| formula | space group | case | observed | theory | remark | electron affinity [eV] |
|---|---|---|---|---|---|---|
| hafnium titanate (HfTiO4) | C2/m, no. 12 | (001)-oriented surface, 6.5 Å slab | - | DFT (PBE) | - | 3.34 |
| WMoS4 | Cm, no. 8 | ultrathin sheet, 1 ML | - | PBE+D3(BJ) | - | 4.03 |
| GeSiO4 | Cc | (010) surface, 8.9 Å film | - | HSE06@PBE | - | 3.85 |
| cesium cadmium bromide (CsCdBr3) | P63/mmc, no. 194 | (10-10)-oriented surface, 19.8 Å slab | - | DFT-LDA | - | 3.19 |
| ZnSnS2 | R3m, no. 160 | ultrathin sheet, N = 3 layers | - | rev-vdW-DF2 | doubtful | 4.59 |
| Sb2STe2 | R3m, no. 160 | ultrathin sheet, 1 ML | - | PBE+D3(BJ) | doubtful | 3.93 |
| alpha-quartz germanium dioxide | - | (0001)-oriented surface, 7.7 Å slab | - | HSE06@PBE | - | 5.42 |
| Zn2NCl | R3m, no. 160 | ultrathin sheet, 1 ML | - | optB88-vdW | doubtful | 3.86 |
| InGa3Se4 | Cm, no. 8 | ultrathin sheet, 1 ML | - | DFT-LDA | doubtful | 4.25 |
| Ga3AlP2As2 | Cm, no. 8 | (010)-oriented surface, 9.8 Å slab | - | r2SCAN meta-GGA | - | 4.34 |
| MoSe2 | - | sheet | - | DFT (PBEsol) | - | 3.77 |
| In2GaAsP2 | Cc, no. 9 | (010)-oriented surface, 12.3 Å slab | - | HSEsol | - | 3.91 |
| PbMgO2 | P4/nmm | (100) surface, 9.6 Å film | - | HSE06 hybrid DFT | - | 3.35 |
| lutetium fluoride (LuF3) | P-3m1, no. 164 | (10-10)-oriented surface, 6.6 Å slab | - | HSE06@PBE | - | 1.57 |
| cesium hexachlorogermanate (Cs2GeCl6) | - | (111) slab, around 11 angstroms thick, outermost cesium swapped out for silver | - | DFT-LDA | - | 6.01 |
| CdZn2Te3 | I-4m2, no. 119 | (100)-oriented surface, 4.4 Å slab | - | HSE06@PBE | - | 2.88 |
| Ge2SbBiS5 | P3m1, no. 156 | ultrathin sheet, 1 ML | - | DFT-LDA | doubtful | 5.14 |
| B2CSe | R3m, no. 160 | ultrathin sheet, 1 ML | - | DFT (PBE) | doubtful | 3.23 |
| In3AlGa2P3As3 | Cm, no. 8 | (010)-oriented surface, 6.1 Å slab | - | HSE06@PBE | - | 4.57 |
| HfSSe | P3m1, no. 156 | ultrathin sheet, N = 2 layers | - | PW91 | doubtful | 5.12 |
| CaFCl | P63/mmc, no. 194 | (11-20)-oriented surface, 9.8 Å slab | - | DFT (PBE) | - | 1.61 |
| V2MoO8 | Cm, no. 8 | ultrathin sheet, 1 ML | - | DFT-LDA | doubtful | 7.32 |
| chromium tribromide (CrBr3) | R-3, no. 148 | ultrathin sheet, 1 ML | - | DFT (PBE) | - | 4.62 |
| tungsten sulfoselenide (WSeS) | C2/m, no. 12 | ultrathin sheet, N = 2 layers | - | DFT (PBE) | - | 3.72 |
| hexagonal lanthanum oxysulfide | P-3m1, no. 164 | (10-11)-oriented surface, 12.4 Å slab | - | DFT-LDA | - | 2.32 |
| indium antimonide (InSb) | - | (110) slab, around 12 angstroms thick, outermost antimony swapped out for arsenic | - | HSE06@PBE | - | 4.01 |
| Hg2SSe | P3m1 | (11-20) surface, 4.3 Å film | - | PBE+D4 | - | 4.15 |
| o-hafnium oxide | Pca21, no. 29 | (100)-oriented surface, 5.3 Å slab | HfO2 (phase not stated): electron affinity = 2.7 eV | HSE06@PBE | - | 2.64 |
| GeSb2Se2Te2 | R3m, no. 160 | ultrathin sheet, 1 ML | - | DFT-LDA | doubtful | 5.28 |
| In5As3Sb2 | I-4m2, no. 119 | (100)-oriented surface, 6.7 Å slab | - | DFT-LDA | - | 4.58 |
| SnGeSe2 | P21/m, no. 11 | ultrathin sheet, 1 ML | - | rev-vdW-DF2 | doubtful | 3.45 |
| MoSeTe | R3m | sheet, 1 layer | - | WC | doubtful | 3.47 |